Simulation summary

AbA/CaC/AbA-stacked 3-layer MoSe₂, site order bottom to top, uppercase = anion, symmetric double-gate doping, Tel = 300 K, fixed ions, ΔV = V_vac(top) − V_vac(bottom), each extrapolated to the midplane of the outermost atoms by LDA (remark: the same calculation in r2SCAN+rVV10 missed its lab check) => electrostatic potential step at p = 3×10¹³ cm⁻² 0.0 mV, electrostatic potential step at p = 1×10¹³ cm⁻² 0.0 mV, electrostatic potential step at p = 0.3×10¹³ cm⁻² 0.0 mV, electrostatic potential step Δφ in the undoped limit 0.0 mV, potential step at an electron density of 0.3×10¹³ cm⁻² 0.0 mV, potential step at an electron density of 1×10¹³ cm⁻² 0.0 mV
3-layer stack of BN in Ab Bc Ab stacking, site order bottom to top, uppercase = anion, symmetric double-gate doping, Tel = 300 K, fixed ions, ΔV = V_vac(top) − V_vac(bottom), each extrapolated to the midplane of the outermost atoms by r2SCAN+rVV10 (remark: this method missed its lab check) => electrostatic potential step at p = 3×10¹³ cm⁻² 0.0 mV, electrostatic potential step at p = 1×10¹³ cm⁻² 0.0 mV, electrostatic potential step at p = 0.3×10¹³ cm⁻² 0.0 mV, electrostatic potential step Δφ in the undoped limit 0.0 mV
stack of 3 MoS₂ monolayers arranged AbA, BcB, CaC from bottom to top, site order bottom to top, uppercase = anion, symmetric double-gate doping, Tel = 300 K, fixed ions, ΔV = V_vac(top) − V_vac(bottom), each extrapolated to the midplane of the outermost atoms by rev-vdW-DF2 (remark: the same calculation in r2SCAN+rVV10 missed its lab check) => electrostatic potential step at p = 3×10¹³ cm⁻² -70.0 mV, electrostatic potential step at p = 1×10¹³ cm⁻² -105.0 mV, electrostatic potential step at p = 0.3×10¹³ cm⁻² -119.7 mV, electrostatic potential step Δφ in the undoped limit -126.3 mV, potential step at an electron density of 0.3×10¹³ cm⁻² -112.8 mV, potential step at an electron density of 1×10¹³ cm⁻² -85.7 mV